First-principles data

Crystal & Symmetry & Functional & Bulk modulus [GPa] \\
\hline
orthorhombic HfZr2Ir2CuAl3 & Amm2 & r2SCAN meta-GGA & 164 \\
Y2Au4Ga3Al & P-4m2 & r2SCAN meta-GGA & 112 \\
tetragonal Cu6TaNbTe8 & P-4m2 & r²SCAN+rVV10 & 38 \\
monoclinic C10H8CdCl2N2 & C2/c & r²SCAN+rVV10 & 16 \\
orthorhombic HfZr2NiRh2Al3 & Amm2 & r2SCAN meta-GGA & 159 \\
orthorhombic Sr2PdSn & Amm2 & r2SCAN meta-GGA & 35 \\
Bi4V2O11 & Cm & r2SCAN meta-GGA & 52 \\
rhombohedral Zr2Fe3Ir & R-3m & r2SCAN meta-GGA & 163 \\